Simulation summary

Within r²SCAN+D3(BJ), monoclinic Bi<sub>7</sub>S<sub>12</sub>Sb (No. 6) is found to have an average electron effective mass of 0.50 m0. A sulfur dopant on a phosphorus site (next to 1 Al, 2 Ga and 1 In) in tetragonal Al<sub>3</sub>Ga<sub>4</sub>InP<sub>8</sub> (No. 111) (site fraction 1/16) was studied in r2SCAN meta-GGA, where its lattice parameter a equals 5.545 Å, its c lattice constant equals 10.95 Å, its average distance from the dopant site to its 4 nearest neighbors equals 2.478 Å and its ΔV/V (per-atom volumes) equals 0.117 %. Within MACE-MPA-0 (machine-learned potential), wolframite-type MgMoO<sub>4</sub> (No. 13) is found to have an arithmetic mean of the Voigt and Reuss shear moduli of 49.50 GPa, a Hill Young's modulus E<sub>H</sub> of 131.0 GPa and a Poisson's ratio ν<sub>H</sub> in the Hill approximation of 0.324. Within GGA-PBEsol, monoclinic Ag<sub>2</sub>Pd<sub>3</sub>Pt (No. 11) is found to have a θ<sub>D</sub> from elastic constants of 286.2 K. Within r2SCAN meta-GGA, rhombohedral Ga<sub>4</sub>LaNiRh<sub>2</sub> (No. 166) is found to have a lattice parameter a of 4.198 Å and a c lattice constant of 26.66 Å. Within HSE06 hybrid DFT, a monoclinic Bi<sub>2</sub>O<sub>2</sub>Se(1 0 0) slab (No. 15) (d<sub>slab</sub> = 16.5 Å) is found to have a calculated smallest direct gap of 2.216 eV. Within HSE06 hybrid DFT, a rhombohedral Au<sub>3</sub>Sc<sub>4</sub>Sn(10-10) slab (No. 166) (d<sub>slab</sub> = 4.2 Å) (remark: doubtful: it includes the strain energy of another functional's geometry) is found to have a surface energy of 1.30 J/m^2. trigonal HfNZr (No. 156) was studied in OFR2 (remark: doubtful: it includes the strain energy of another functional's geometry), where its formation energy equals -1.39 eV per atom. a rhombohedral MgNiO<sub>3</sub>(0001) slab (No. 148) (d<sub>slab</sub> = 18.0 Å) was studied in r2SCAN meta-GGA, where its electron affinity equals 6.54 eV. Within r2SCAN meta-GGA, monoclinic F<sub>3</sub>N<sub>2</sub>OSr<sub>6</sub> (No. 12) is found to have an electronic DOS in a window of about ±0.4 eV centered on the Fermi energy of 0.256 states/eV per atom. Within r²SCAN+D4, a neutral vacant silver site (next to 2 Ag, 9 Al and 1 Cu) in orthorhombic Ag<sub>2</sub>Al<sub>4</sub>Cu (No. 44) (35-atom host supercell, chemical potentials taken from the elemental phases) (remark: doubtful: it includes the strain energy of another functional's geometry) is found to have an E<sub>form</sub> of 0.63 eV. Neutral molybdenum on the niobium site in cubic Mo<sub>2</sub>NbTi (No. 225) (32-atom host supercell, chemical potentials taken from the elemental phases) was studied in r2SCAN meta-GGA, where its E<sub>form</sub> equals -0.14 eV. Within r2SCAN meta-GGA, triclinic As<sub>6</sub>In<sub>7</sub>Sb (No. 1) is found to have a lattice parameter a of 4.368 Å, a lattice parameter b of 9.751 Å and a c lattice constant of 10.69 Å. Within MACE-MPA-0 (machine-learned potential), a monoclinic Al<sub>3</sub>Ga<sub>2</sub>Zn<sub>2</sub>(1 0 0) slab (No. 12) (d<sub>slab</sub> = 17.1 Å) is found to have a surface energy of 0.69 J/m^2. Ti substituting for V in C15 TaV2 (Fd-3m) (1 in 16) was studied in r2SCAN meta-GGA, where its lattice parameter a equals 7.123 Å, its average distance from the dopant site to its 6 nearest neighbors equals 2.579 Å and its ΔV/V (per-atom volumes) equals 0.876 %. A sheet of SnO (Pca21) (1 layer) was studied in r²SCAN+SOC, where its E<sub>vac</sub> − E<sub>VBM</sub> equals 5.61 eV. Experimentally, SnO (P4/nmm) has an ionisation energy of 4.65 eV (film, p-type, measured in air, photoelectron spectroscopy in air).